Calculated properties

compound; space group; case; theory; remark; result
the aqueous cleavage of the Si-O bond of SiF3-OGe(OH)3 (a cluster model of SiGe's oxide) by water (helped by H3PO4); -; 3 further explicit waters, etchant at 1 mol/L, associative path; ωB97M-V/SMD//B3LYP-D4; this method missed its lab check; "Gibbs energy of the reactant complex relative to the separated reactants (25 °C) 30.2 kJ/mol; Gibbs energy of the first transition state relative to the separated reactants (Si-O forms, 25 °C) 34.4 kJ/mol; Gibbs energy of the first intermediate relative to the separated reactants (adduct, 25 °C) 1.2 kJ/mol; Gibbs energy of the second transition state relative to the separated reactants (Si-O forms, 25 °C) 29.5 kJ/mol; Gibbs energy of the second intermediate relative to the separated reactants (adduct, 25 °C) 17.4 kJ/mol; Gibbs energy of the third transition state relative to the separated reactants (Si-O breaks and H transfer, 25 °C) 41.3 kJ/mol"
freestanding (101)-oriented Hf₀.₅Zr₀.₅O₂ thin film 8 cation layers thick, cut from the ferroelectric orthorhombic Pca2_1 phase; -; polarized along c, alternating planes of hafnium and zirconium, ion pairs added at 1 per 37 Å², F⁻ on the positive face and H⁺ on the negative face; one-shot HSE06 on r²SCAN+rVV10 orbitals and geometries; "not checked against measurements; sensitive to the arrangement of H; the k-mesh can miss a band edge"; "ionisation energy (polarization's positive face) 7.66 eV; ionisation energy (polarization's negative face) 6.82 eV; electron affinity (polarization's positive face) 2.17 eV; electron affinity (polarization's negative face) 1.32 eV; computed band gap (counting any surface states) 5.49 eV"
Zr₃Al; Pm3̄m; substitutional Al on the Zr sublattice paired with a single Zr vacancy; RPBE; not checked against measurements; binding energy (positive if they attract) (Zr vacancy and Al on Zr's site) 0.12 eV
clean (110) facet of Mo; -; "reaction [O]* + Ru(tmm)(CO)3 → [O]Ru(tmm)(CO)2* + CO (Ru(tmm)(CO)3 = tricarbonyl(trimethylenemethane)ruthenium) at a full inhibitor layer of acetic acid (bound by AcOH → C2H3O* + O* + ½ H2; 3.9 per nm²), 1.54 nm² supercell, gas pressure 10 Pa"; transition-state theory on rev-vdW-DF2//r²SCAN+rVV10; "not checked against measurements; from a constrained structure, not a true saddle; the top may be a constrained point on the way into the layer; with estimated vibrations"; log10 of the rate constant of the reaction from the adsorbed state in s⁻¹ (250 °C) -1.7
pseudomorphic Ni on Mo(110); -; 3 monolayers; r²SCAN+rVV10; -; "work function 4.56 eV; shortest distance from the first layer to substrate Mo 2.48 Å; Bader charge per atom of the first layer -0.25 e; magnitude of the top layer's Hirshfeld spin moment per atom 0.89 μB; top layer's d-band centre relative to the Fermi level -1.51 eV"
3C-SiC; F4̄3m; W interstitial (Wᵢ), chemical potentials referenced to the elemental phases; HSE; "a lower state may be missing; a hybrid suits this metal reservoir poorly; not checked against measurements"; formation energy with Fermi level at valence band top (charge 0) 10.72 eV
unsupported 5-cation-layer HfO₂ (110) slab cleaved from the tetragonal P42/nmc phase; -; hkl relative to a 3.6 Å × 3.6 Å × 5.2 Å cell, unpassivated, symmetry enforced; r²SCAN+rVV10; "this method missed its lab check; keeps its phase only while its symmetry is held"; "change from the bulk in the spacing between cation layers 1 and 2 (counted from the surface, mean of both faces) 2.5 %; change from the bulk in the spacing between cation layers 2 and 3 (counted from the surface, mean of both faces) 1.2 %"
ZrO₂:Sr (Pca2₁, 3.12% cation-site substitution, 1.56% of O sites vacant for charge balance); -; on a (111) polar-phase template at +3% epitaxial strain, in its own energetically favored orientation, one Zr₃₁SrO₆₃ quasirandom configuration; r²SCAN; not checked against measurements; energy relative to the polar Pca21 film 0.0 meV per formula unit
an O vacancy with added F near the interface of amorphous Al2O3 on amorphous InGaZn4O7; -; 2.2 Å into the amorphous InGaZn4O7 from interface 1; HSE; "one site in one model; not checked against measurements"; binding energy (positive if bound) relative to interstitial F 7.0 Å into the amorphous InGaZn4O7 (Fermi level at the CBM of amorphous InGaZn4O7) 1.04 eV
clean (0001) facet of Ru; -; "reaction Ru(dmbd)(CO)3 → Ru(dmbd)(CO)2* + CO* (Ru(dmbd)(CO)3 = tricarbonyl(2,3-dimethylbutadiene)ruthenium) at a full inhibitor layer of acetylacetone (enol) (bound by Hacac → C5H7O2* + ½ H2; 2.5 per nm²), less one molecule per cell,, 1.57 nm² supercell, gas pressure 10 Pa"; transition-state theory on r²SCAN+rVV10; "not checked against measurements; a higher saddle may lie on the way; an upper limit; the rate leaves out the wait in a deeper state, so may be far too fast; with estimated vibrations"; log10 of the reaction probability per collision (250 °C) 0.0
amorphous SiO2 with 4.1 OH per nm²; -; "reaction O-H* + Hf(OiPr)4 → O-Hf(OiPr)3* + iPrOH (Hf(OiPr)4 = tetraisopropoxohafnium) at a full inhibitor layer of bis(dimethylamino)dimethylsilane (bound by SiMe2(NMe2)2 + H* → SiC4H12N* + C2H7N; 2.1 per nm²), 1.45 nm² cell"; optB88-vdW//r²SCAN+rVV10; "not checked against measurements; an unconfirmed saddle; one patch of a glass that a learned potential made; the slab has a lower form"; "transition-state energy (relative to the separated reactants) -0.55 eV; activation barrier (from the adsorbed state) 0.74 eV; shift of the transition-state energy by the inhibitor (inhibited less uninhibited surface, each at its best site) 1.05 eV"
gas-phase reaction WCl4(NH2)2 → WCl4(NH2) + NH2; -; -; a collision-limit estimate on ωB97M-V//PBE0-D3(BJ); "not checked against measurements; unsure, as CCSD(T) disagrees"; "log10 of an upper bound on the high-pressure rate constant in s⁻¹ (200 °C) -1.8; log10 of an upper bound on the high-pressure rate constant in s⁻¹ (300 °C) 1.9; log10 of an upper bound on the high-pressure rate constant in s⁻¹ (400 °C) 4.4"